First-principles data

- amorphous InGaZnO4 of low density (5.24 g/cm³), O atom (bonded to 1 In and 3 Zn; to 1 In and 2 Zn without the defect; 3.33 Å from the defect) at an O vacancy holding two H (charge +2; as one H on metal and a hydroxyl; the missing O was bonded to 2 In and 2 Zn; nearest metals Zn at 1.9 Å, Zn at 2.0 Å, In at 2.3 Å, In at 2.7 Å and Ga at 3.5 Å): HSE06 on r2SCAN geometries (remark: such values missed their lab check; a learned potential made the glass) quadrupole coupling C_Q of ¹⁷O 2.22 MHz